Computed values

Rh3SnTe5 (P2/m) by r2SCAN → Rh 4d orbital occupancy per atom 8.3, centroid of the occupied Rh 4d PDOS (E_F = 0) -3.12 eV, Sn 5s orbital occupancy per atom 1.6, centroid of the occupied Sn 5s PDOS (E_F = 0) -7.38 eV, Sn 5p orbital occupancy per atom 2.4, centroid of the occupied Sn 5p PDOS (E_F = 0) -3.15 eV
WVNbTi (F-43m) by r2SCAN → N(E_F) including spin-orbit coupling 0.88 per eV per atom, atomization energy per atom with SOC 5.79 eV atom⁻¹
Cs4PoS (P4/mmm) by r2SCAN+rVV10 → volume 52 Å^3/atom
AgTl2I3 (R-3) by r2SCAN+rVV10 shifted to the HSE06 gap → refractive index for 589 nm light polarised normal to the c axis 2.65, refractive index n_c at 589 nm 2.68
CuRhTi2 (I4/mmm) by r2SCAN → minimum Ti–Cu interatomic distance 2.62 Å, minimum Ti–Rh interatomic distance 2.66 Å
Sn2MnS3 (Pnma), Mössbauer signal from 119Sn nuclei by r2SCAN+rVV10 → mean IS (vs. CaSnO3 or SnO2) 3.64 mm/s
Mg23La6As (Fm-3m) by r2SCAN → La 5d orbital occupancy per atom 2.8, centroid of the occupied La 5d PDOS (E_F = 0) -1.34 eV, La 4f orbital occupancy per atom 0.1, centroid of the occupied La 4f PDOS (E_F = 0) -1.07 eV, As 4s orbital occupancy per atom 1.5, centroid of the occupied As 4s PDOS (E_F = 0) -10.39 eV
C6H10MnN8O (P-1) by r2SCAN+rVV10 shifted to the HSE06 gap → RI at 589 nm (12° from the c axis) 1.68, 589 nm refractive index along an indicatrix axis inclined at 41° to b 1.88, n (λ = 589 nm, E at 36° to a) 2.05